DFT results

reaction of adsorbed ZrI4 with adsorbed AlH2 to adsorbed AlH2I and adsorbed ZrI3 on Al-terminated D0₂₃-ZrAl3(110); harmonic transition-state theory on RPBE//rev-vdW-DF2; log10(kf/s⁻¹) at 200 °C, per site at unit coverages: 2.4; log10(kf/s⁻¹) at 300 °C, per site at unit coverages: 4.2; log10(kf/s⁻¹) at 400 °C, per site at unit coverages: 5.5; log10 of the site-normalized backward rate constant in s⁻¹ at unit coverages, 300 °C: 2.6
the gas-phase ion-pair formation e⁻ + W(CO)4(NMe3) → W(CO)4⁻ + NMe3⁺ + e⁻; PBE0-D3(BJ)//ωB97X-D3(BJ) (remark: not checked against measurements); 0 K thermochemical limit for the reaction: 7.26 eV
reaction Al(CH3CH(CH2)CH3)2(EtCp)* → Al(CH3CH(CH2)CH3)2* + (EtCp)* on Al-terminated Ni2Al3(10-11); optB88-vdW//rev-vdW-DF2 (remark: this method puts whole depositions too far uphill; an adsorbate's ring lies on the surface, and has nearly left its metal); reaction energy with each species adsorbed separately: -0.66 eV
gas-phase protolysis Mo((CH3)3CN)2(N(CH3)2)2 + CH3CH(CH3)OH → Mo(CH3CH(CH3)O)((CH3)3CN)2(N(CH3)2) + HN(CH3)2; transition-state theory with Eckart tunneling on PW6B95-D3(BJ)//ωB97X-D3(BJ) (remark: the same calculation in ωB97M-V missed its lab check on rates); log10(k∞/cm³ molecule⁻¹ s⁻¹) at 100 °C: -18.9; log10(k∞/cm³ molecule⁻¹ s⁻¹) at 200 °C: -18.6; log10(k∞/cm³ molecule⁻¹ s⁻¹) at 300 °C: -18.4; log10(k∞/cm³ molecule⁻¹ s⁻¹) at 400 °C: -18.2
one HF molecule on free-standing monolayer h-BN with a triangular 16-atom hole (ten B and six N) whose 12 rim atoms are replaced by O, the relaxed defect's two sides differ, and one is called the upper; r2SCAN+rVV10 (remark: r2SCAN+rVV10 missed its lab check on the few such cases measured); adsorption energy in the physisorption well on the upper side, negative if bound: -0.420 eV; adsorption energy (in its physisorption well on the way out below, negative if bound): -0.330 eV; permeation barrier measured from the upper-side physisorbed state: 0.136 eV
tetragonal P4mm PbZr0.5Ti0.5O3(001) slab between two TiC(001) contacts held at the same potential, 17 cation planes thick, ending in (Zr,Ti)O2, ordered alloy, rock-salt TiC strained to fit the film, abrupt single-domain model, planes counted from the interface that the polarization points away from; r2SCAN+rVV10 (remark: not checked against measurements; the electrode is strained by up to 7.7%); out-of-plane component of the cation–anion relative polar displacement for cation layer 1: 0.37 Å; out-of-plane component of the cation–anion relative polar displacement for cation layer 2: 0.40 Å; out-of-plane component of the cation–anion relative polar displacement for cation layer 3: 0.33 Å; out-of-plane component of the cation–anion relative polar displacement for cation layer 4: 0.42 Å; out-of-plane component of the cation–anion relative polar displacement for cation layer 5: 0.32 Å; out-of-plane component of the cation–anion relative polar displacement for cation layer 6: 0.42 Å
out-diffusion of oxygen at the stepped (10-15) surface of ruthenium, the most weakly bound atom of an adsorbed layer of 14.8 O atoms/nm² (15 per cell), with the others left on the surface, from its most stable site 2.15 to 4.3 Å deep to that up to 2.15 Å deep; r2SCAN+rVV10 + harmonic transition-state theory on rescaled rev-vdW-DF2 geometries and vibrations (remark: not checked against measurements); decadic logarithm of the 200 °C rate coefficient in s⁻¹: -3.1; decadic logarithm of the 300 °C rate coefficient in s⁻¹: -0.3; decadic logarithm of the 400 °C rate coefficient in s⁻¹: 1.7
the gas-phase protolysis Co(EtCp)2 + HI → Co(EtCp)I + EtCpH, EtCpH: 1-ethylcyclopentadiene; transition-state theory with Eckart tunneling on ωB97M-V//ωB97X-D3(BJ) (remark: this method missed its lab check on rates; needs a change of spin, so may be far slower); decadic logarithm of the per-collision reaction probability at 100 °C, quartet pathway, high-pressure limit: -12.6; decadic logarithm of the per-collision reaction probability at 200 °C, quartet pathway, high-pressure limit: -10.7; decadic logarithm of the per-collision reaction probability at 300 °C, quartet pathway, high-pressure limit: -9.5; decadic logarithm of the per-collision reaction probability at 400 °C, quartet pathway, high-pressure limit: -8.7
elementary step AlH3(ads) + CuCl(ads) → AlH3Cl(ads) + Cu(ads) on θ-CuAl2(101) (Al/Cu termination); RPBE//rev-vdW-DF2 (remark: this method puts whole depositions too far uphill); reaction energy with each species adsorbed separately: 0.01 eV
alpha-Al2O3 in R-3c, As on Al's site, net spin 1 μB at charge +1 and 0 μB at charge 0; HISS (remark: one charge is never the lowest (negative U); such barriers missed their lab check, and real ones can be far lower); classical thermal barrier for electron capture from the 1D configuration-coordinate model, starting charge state +1: 1.64 eV; nonradiative electron capture barrier in the Marcus approximation, charge state +1 before capture: 2.09 eV; classical barrier to hole trapping by the defect in charge state 0, from configuration-coordinate curves: 1.41 eV; Eb (Marcus), hole capture, q = 0: 0.87 eV
4H-SiC(000-1) with a single hydrogen atom chemisorbed on each first-layer C atom, etch step (*Si)3CH + CH3(g) → (*Si)3C• + CH4(g) (CH3• taking H), 0.98 nm² cell; HSE06-D3(BJ)//r2SCAN+rVV10 (remark: this method missed its lab check on barriers; on the hexagonally stacked one of this polytype's two terraces; semilocal DFT tends to lower or remove radicals' barriers); energy barrier from the adsorbed reactants to the transition state: 0.31 eV; transition state energy ETS referenced to the free reactants: 0.16 eV; backward barrier from the surface-bound products: 0.62 eV; ΔE_overall (maximum of later-state minus earlier-state energy, incl. desorption): 0.31 eV
ordered Hf0.5Zr0.5O2 in Pc, #7, Ga–vacancy complex (Ga_Hf–V_O), polar orthorhombic phase, Hf and Zr in alternate (001) planes, charge -3, on the O site with 2 Hf at 2.04 to 2.14 Å and 1 Zr at 2.17 Å, atom: O with 1 Ga at 2.05 Å and 2 Zr at 2.05 to 2.06 Å, 2.1 Å from the defect; HSE06 ΔSCF on r2SCAN geometries (remark: such values missed their lab check); O 1s core-level shift relative to the same site in the perfect crystal: -0.82 eV; ΔEB(O 1s) relative to the perfect-crystal O site average: -1.05 eV
HfSi2 in Cmcm, free-standing 0.83 nm thick (110) film, 14 atomic layers, both faces Si-terminated and cut 0.38 Å above the next Si layer; RPBE on rescaled r2SCAN geometries; N(EF): 0.346 states/(eV atom)
non-crystalline In–Ga–Zn oxide with [In]:[Ga]:[Zn] = 1:1:2, Ga atom (bonded to 4 O; 3.47 Å from the defect) at an O vacancy (charge 0; the missing O was bonded to 2 In and 1 Ga; nearest metals Ga at 1.5 Å, In at 1.7 Å, In at 2.2 Å, Ga at 3.3 Å and Ga at 3.5 Å); r2SCAN meta-GGA (remark: not checked against measurements; a learned potential made the glass; with the core hole its sign may differ); initial-state ΔBE(Ga 1s) vs. the Ga mean in the defect-free film: -0.21 eV; Ga 1s binding energy shift without final-state effects, relative to the same atom in the absence of the defect: -0.14 eV
amorphous In-Zn-O with In:Zn = 5:1, In atom (bonded to 5 O; to 6 O without the defect; 2.66 Å from the defect) at an O vacancy (charge +2; the missing O was bonded to 4 In; nearest metals In at 2.3 Å, In at 2.7 Å, In at 2.7 Å, In at 2.9 Å and In at 3.5 Å); HSE06 on r2SCAN geometries (remark: such values missed their lab check, which had only other elements; a learned potential made the glass; includes a lasting rearrangement of the glass); ¹¹⁵In nuclear quadrupole coupling constant (C_Q): 239 MHz
aqueous oxidation of the Si-Si bond of SiF3-SiF3 (a cluster model of silicon) by peracetic acid, 3 further explicit waters, etchant at 1 mol/L, an alternative to the lowest path found, multistep oxidation; PBE0-D3(BJ)/SMD//B3LYP-D4 (remark: this method missed its lab check); Gibbs free energy of activation ΔG‡ at 25 °C for the greatest climb from the reactants or any previously reached minimum: 29.6 kJ mol⁻¹
gallium(III) nitride, B–Be complex (B_Ga–Be_i), charge +2, Cs symmetry, local vibrational mode: the highest of 13, mainly a stretch of N-B; r2SCAN meta-GGA; harmonic wavenumber: 1122 cm-1; harmonic wavenumber ν̃ after ¹¹B → ¹⁰B isotope substitution of the defect boron atom: 1159 cm-1; harmonic LVM frequency for ¹⁵N instead of ¹⁴N at one nitrogen located 1.46 Å from the defect boron: 1114 cm-1
(V_O + N) near the interface of amorphous SiO2 with overlying monoclinic HfO2(001), 2.5 Å into the monoclinic HfO2 from interface 1; r2SCAN meta-GGA (remark: one site in one model; not checked against measurements); detachment energy of nitrogen as a free atom, with the charge state staying at +2: 2.25 eV; detachment energy of nitrogen as a free atom, with the charge state staying at +1: 3.93 eV; detachment energy of nitrogen as a free atom, with the charge state staying at 0: 5.71 eV; detachment energy of nitrogen as a free atom, with the charge state staying at -1: 9.18 eV; binding energy (positive if bound) relative to a free N atom (Fermi level at mid-gap of monoclinic HfO2): 6.24 eV; binding energy (positive if bound) relative to a free N atom (Fermi level at the CBM of monoclinic HfO2): 9.18 eV
monoclinic HfO2 in P21/c, C on O's site next to Si on Hf's site, on the O site with 3 Hf neighbours at a mean 2.08 Å, net spin 1 μB at charge +3 and 0 μB at charge +2; DD-r2SCAN (remark: it has rearranged away from the named sites; such barriers missed their lab check, and real ones can be far lower); classical thermal barrier for electron capture from the 1D configuration-coordinate model, starting charge state +3: 0.95 eV; nonradiative electron capture barrier in the Marcus approximation, charge state +3 before capture: 0.62 eV
amorphous Ga-Zn-O with Ga:Zn = 5:1, O atom (bonded to 2 Ga and 1 Zn; 3.67 Å from the defect) at an O vacancy (charge +2; the missing O was bonded to 2 Ga and 1 Zn; nearest metals Zn at 2.1 Å, Ga at 2.4 Å, Ga at 2.6 Å, Ga at 2.9 Å and Ga at 3.2 Å); r2SCAN meta-GGA (remark: not checked against measurements; a learned potential made the glass; without the cell's charged background, about 0.2 eV higher per unit of positive charge; with the core hole its sign may differ); initial-state ΔBE(O 1s) vs. the O mean in the defect-free film: -0.39 eV; O 1s binding energy shift without final-state effects, relative to the same atom in the absence of the defect: 0.12 eV
amorphous In-Zn-O with In:Zn = 1:3, O atom (bonded to 2 In and 2 Zn; 3.43 Å from the defect) at interstitial H (charge +1; as a hydroxyl; nearest metals Zn at 2.3 Å, Zn at 2.4 Å, Zn at 2.5 Å, Zn at 2.8 Å and In at 3.3 Å); HSE06 on r2SCAN geometries (remark: such values missed their lab check; a learned potential made the glass; includes a lasting rearrangement of the glass); ¹⁷O quadrupolar coupling constant C_Q: 1.98 MHz
Tl-doped Si3Ge (P-4m2, 1.5×10²¹ cm⁻³, 4.17% of Si sites substituted), ordered alloy, periodic array of neutral dopants, site beside 2 Si and 2 Ge, at the undoped r2SCAN lattice, site symmetry mm2, no spin-orbit coupling; TASK on r2SCAN geometries (remark: the same calculation in HSE06 missed its lab check; another form is close in energy, and other methods may prefer it); calculated carrier-induced bandgap shift at matched hole density (undoped host, uniform neutralising background): 0.034 eV; Drude effective mass of the pure host with as many valence-band holes on a homogeneous negative background: 0.345 mₑ; unscreened plasma energy of the undoped host at the same hole concentration with a jellium background: 2.45 eV
hydroxylated wurtzite ZnO(0001), with 5.6 bridging OH per nm², ordered monolayer of the silanetriol C4H12O3Si (O-H* + R-Si(OH)3 → O-Si(OH)2R* + H2O, R = butyl), 3.7 molecules per nm², 2 per cell; BEEF-vdW on rev-vdW-DF2 geometries (remark: not checked against measurements; the polar slab has an unscreened field; the silanes aren't cross-linked; protons moved, so the layer isn't quite the equation's product; includes a rearrangement of the surface); energy change per molecule on reaction of the gas with the uncoated surface (negative if energy is released): -1.34 eV
intermediate in the aqueous cleavage of the Si-H bond of Si(OSiH3)2(SiH3)-H (a cluster model of silicon's native oxide) by HF with H3O⁺, 3 further explicit waters, etchant at 1 mol/L, its parts already together, associative path; at this point: adduct; ωB97M-V/SMD//B3LYP-D4; Wiberg index of the scissile Si–H bond to the leaving group: 0.85; partial charge on the central Si from IAO population analysis: 1.25 e; IAO atomic charge on the departing H atom: -0.20 e; Si-F Wiberg bond order (new bond): 0.45